Calculated properties

| Compound | Space group | System | Theory | Remark | Result |
|---|---|---|---|---|---|
| potassium hexabromotitanate | I4/m | - | hybrid DFT (HSE06) | doubtful | average electron effective mass 2.27 m_e |
| Fe2Pd2Ni3 | C2/m | +0.8% biaxial strain in the (001) plane | DFT (PBEsol) | - | density of electronic states g(E) within roughly 0.2 eV on either side of the Fermi level 0.982 states/eV per atom; spin polarization near the Fermi level -70.74 %; highest spin moment of any atom 2.834 μ_B; elastic strain energy 1.231 meV atom⁻¹; average of the two in-plane principal stresses (tension taken as positive) 2.116 GPa |
| Cd5HfSc4 | P4/mmm | - | DFT (r2SCAN) | - | mass per unit volume 7.071 g/cm3; avg. NN distance r_NN 3.036 Å; unit-cell parameter a 3.495 Å; lattice parameter c 17.70 Å; ⟨d_NN⟩ (Hf site, 8-fold coordination) 3.028 Å |
| RuAuNi4Si6 | Pmm2 | - | SevenNet-l3i5 (machine-learned potential) | - | min. optical phonon freq. at Γ (imag. as negative) 29.76 cm-1 |